Computed values

Task: estimate the r2SCAN+rVV10 result for NbW3S8 (Pmm2).
Answer: states at the Fermi level 0.21 per eV per atom